Simulation summary

We ran HISS on interstitial H near the interface of Si3N4 on the polar faces of Al0.25Ga0.75N (1.4 Å into the amorphous Si3N4 from interface 1, the metal face, (0001), of Al0.25Ga0.75N against Si3N4, bonded to 1 N at charge +1, bonded to 1 Si at charge -1) (remark: one site in one model; a metastable level in HSE06; the defect moves or rebonds away from this site; the H stays a proton, with its electrons on the stack's own atoms; the same calculation in HSE06 missed its lab check) and found that its Et − Ev (0/-1), Al0.25Ga0.75N is 2.68 eV.
When vacant O site near the boundary between Al2O3 and Al0.25Ga0.75N(0001) (Ga-face (0001) Al0.25Ga0.75N/amorphous Al2O3 interface 1, 1.1 Å on the a-Al2O3 side, bonded to 2 Al + 1 Ga) is calculated with HISS (remark: one site in one model; a metastable level in HSE06; the same calculation in HSE06 missed its lab check), the Et − Ev (+1/0), Al0.25Ga0.75N is 3.25 eV.